Calculated properties

Ga2O3 with an amorphous structure, Ga atom (bonded to 4 O at 1.83 to 1.90 Å) (the lower in coupling of 2 such), pristine, quenched model 1 / HSE06 on r2SCAN geometries (remark: such values missed their lab check; a learned potential made the glass) / ⁷¹Ga NMR quadrupolar coupling parameter C_Q: -26.6 MHz
hydroxylated α-Al2O3(0001) with 15.3 bridging OH/nm², reaction O-H* + ZrCl4 → O-ZrCl3* + HCl (first ligand exchange), lateral cell area of 1.37 nm² / rev-vdW-DF2//r2SCAN+rVV10 (remark: r2SCAN+rVV10 missed its lab check on barriers) / Ea from the adsorbed state: 1.07 eV / relative energy of the transition state (zero = separated reactants): -1.32 eV
beta-Si3N4 (P63/m), C on N's site next to interstitial O, charge +1, Cs symmetry, atom: the defect's C, with 1 O and 2 Si as neighbours / r²SCAN / highest single-atom vibrational wavenumber with all other atoms frozen: 1295 cm⁻¹ / Einstein wavenumber along the intermediate principal axis (all other atoms fixed): 909 cm⁻¹ / lowest vibrational wavenumber from the single-atom partial Hessian (all other atoms frozen): 401 cm⁻¹
pair of neutral Sb and Ba atoms in vacuum, head-on approach along the lowest potential curve found, at the stated c.m. energy / scalar-relativistic ωB97M-V (remark: not checked against measurements) / distance of closest approach r0 at E = 1000 eV: 0.747 Å / distance of closest approach r0 at E = 3000 eV: 0.536 Å
pair of neutral In and Au atoms in vacuum, head-on approach along the lowest potential curve found, at the stated c.m. energy / scalar-relativistic CCSD(T) (remark: not checked against measurements) / distance of closest approach r0 at E = 1 eV: 1.984 Å / distance of closest approach r0 at E = 3 eV: 1.906 Å / distance of closest approach r0 at E = 10 eV: 1.746 Å / distance of closest approach r0 at E = 30 eV: 1.539 Å / distance of closest approach r0 at E = 100 eV: 1.272 Å / distance of closest approach r0 at E = 300 eV: 1.014 Å
alpha-tin(II) oxide, H in an interstitial position, charge +1, atom: Sn with 3 O at 2.12 to 2.19 Å, 4.1 Å from the defect / PBEsol ΔSCF on r2SCAN geometries (remark: such values missed their lab check, which had only other elements) / Sn 3d core-level shift relative to the perfect crystal: 0.20 eV
a-HfO2 slab with 6.7 surface OH per nm², tetrakis(tert-butoxo)hafnium adsorbed on a full inhibitor layer of butylphosphonic acid (bound by BuPO3H2 + OH* → PC4H10O3* + H2O; 3.3 per nm²), slab cell with a surface area of 1.19 nm² / r2SCAN+rVV10 (remark: crowded by its periodic images; one patch of a glass that a learned potential made) / shortest Hf–H distance between the molecule and an inhibitor (Hf in the molecule, H in the inhibitor): 3.31 Å / precursor Hf height relative to the top of the undisturbed layer (highest heavy atom): 2.8 Å / Bader charge of the adsorbate: 0.02 e
gas-phase dissociation GeMe3(OiPr) → GeMe3 + OiPr / ωB97M-V//ωB97X-D3(BJ) (remark: not checked against measurements) / BDE(0 K): 4.05 eV